When the etch step (*Ge)2(*SiH)SiH + HCl(g) → (*Ge)2SiHCl + *SiH2 (HCl breaking the Si-Si dimer bond; Ge in place of two of the site's Si neighbours) on Si(100)(2×1)-H, one H atop each dimer atom (1.18 nm² cell) is calculated with HSE06-D3(BJ)//r2SCAN+rVV10 (remark: not checked against measurements), the adsorption energy before reaction (negative if bound) is -0.18 eV and the reaction energy (from the separated reactants to the product) is -0.96 eV.
We ran r2SCAN on Al at the Σ3 (112)[1-10] symmetric tilt grain boundary in fcc Cu (one solute atom per 0.63 nm²) (remark: this method missed its lab check) and found that its segregation energy from a substitutional site in bulk Cu (negative if bound) (most stable site) is -0.09 eV.
When a pair made of fluorine on the oxygen site and hydrogen at an interstitial site in wurtzite beryllia (charge 0) is calculated with r2SCAN (remark: such values missed their lab check), the initial-state O 1s binding-energy shift from the perfect crystal (mean over 4 atoms 2.6 Å from the defect's centre) is -0.16 eV, the initial-state O 1s binding-energy shift from the perfect crystal (one atom 2.7 Å from the defect's centre) is 0.24 eV, the initial-state O 1s binding-energy shift from the perfect crystal (mean over 2 atoms 3.0 Å from the defect's centre) is 0.02 eV, the initial-state O 1s binding-energy shift from the perfect crystal (one atom 3.2 Å from the defect's centre) is -0.14 eV and the initial-state O 1s binding-energy shift from the perfect crystal (one atom 3.5 Å from the defect's centre) is -0.01 eV.
When the band of the O-H stretch of hydrogen-bonded OH bonded to In and Si (one mode per cell) at the reacting site after the step O-H* + InMe3 → O-InMe2* + CH4 on α-cristobalite SiO2(101) with 4.9 single silanols per nm² (1.6 nm² cell) is calculated with rev-vdW-DF2 (remark: the product may have lower forms), the mean length of the stretching bonds is 0.987 Å.